First-principles data

When trigonal tantalum vanadium carbide (Ta₃VC₂) (space group P3m1, No. 156) is calculated with PBEsol, the elastic constant C33 is 490.9 GPa, the elastic constant C44 is 115.3 GPa, the unscreened plasma energy averaged over polarisation directions is 2.649 eV, the intraband plasma energy for polarisation parallel to the basal plane is 2.621 eV, the free-carrier plasma energy in the c direction is 2.703 eV and the orientation-averaged ρλ product is 29.96 10⁻¹⁶ Ω m².
We ran PBEsol on tetragonal sodium mercury oxide (Na₂HgO₂) (space group I4/mmm, No. 139) and found that its elastic constant C33 is 172.3 GPa, its elastic constant C44 is 13.54 GPa, its isotropic Poisson ratio (VRH) is 0.285, its aggregate compressional wave velocity V_P is 3.625 km s⁻¹, its v_t (polycrystal) is 1.988 km s⁻¹ and its Debye temperature from elastic wave velocities is 264.9 K.
When 3R-copper(I) gallium oxide is calculated with BLYP, the elastic constant C33 is 387.4 GPa, the elastic constant C44 is 29.56 GPa, the isotropic Poisson ratio (VRH) is 0.322, the aggregate compressional wave velocity V_P is 5.971 km s⁻¹, the v_t (polycrystal) is 3.057 km s⁻¹ and the Debye temperature from elastic wave velocities is 445.2 K.
We ran PBEsol on bromellite (beryllia) (at 10 GPa) and found that its elastic constant C33 is 532.1 GPa, its elastic constant C44 is 142.6 GPa, its isotropic Poisson ratio (VRH) is 0.239, its aggregate compressional wave velocity V_P is 12.23 km s⁻¹, its v_t (polycrystal) is 7.162 km s⁻¹ and its Debye temperature from elastic wave velocities is 1261 K. In the lab, BeO (P63mc) at ambient pressure shows a Poisson's ratio of 0.26 (ceramic, 99.5% BeO), a longitudinal speed of sound of 11.44 km/s (ceramic, 99.9% pure, 0.6% porosity) and a Debye temperature of 1173 K. In the lab, BeO (bromellite, P63mc) at ambient pressure shows a C33 of 494 GPa (298 K) and a C44 of 153 GPa. In the lab, BeO (wurtzite, P63mc) at ambient pressure shows a transverse speed of sound of 7.411 km/s (298 K, Hill average of single-crystal elastic constants, ultrasonic pulse).